DFT results

Q: What does ωB97X-D3(BJ) give for the activated complex in the gas-phase reaction between SiCl(CH$_{3}$)$_{3}$ and Si(OH)(OSiH$_{3}$)$_{3}$ yielding Si(OH)(CH$_{3}$)$_{3}$ and SiCl(OSiH$_{3}$)$_{3}$ (singlet path; second reactant: a molecular model of a lone silanol; surface modeled: silica)?
A: The interatomic distance R(Si-Cl) of the cleaving bond is 2.33 Å, the Mayer bond order of the breaking Si–Cl bond is 0.69, the interatomic distance R(Si-O) of the cleaving bond is 1.70 Å, the Mayer bond order of the breaking Si–O bond is 0.96, the interatomic distance R(Si-O) of the incipient bond is 2.01 Å and the MBO of the forming Si–O bond is 0.50.

Q: What does r²SCAN with half a core hole give for an O atom (neighbours Ga at 1.83 Å (which has 4 O), Zn at 1.92 Å (4 O), Zn at 1.98 Å (4 O)) in amorphous phase of In-Ga-Zn-O with 1:1:4 cation stoichiometry (defect-free, melt-quenched sample 2, broadened by 1 eV, energy scale aligned to the experimental peak of ZnO) (remark: such values missed their lab check; a learned potential made the glass)?
A: The oxygen K-edge XAS onset (0.25 Mb cross-section threshold) is 532.28 eV, the spectral centroid E$_{c}$ of the oxygen K-edge absorption in the range 528 to 548 eV is 538.77 eV, the X-ray absorption peak energy E$_{p}$ (O K edge, 1st of 2 peaks) is 534.5 eV and the O K-edge absorption peak energy (2nd of 2 peaks) is 536.8 eV.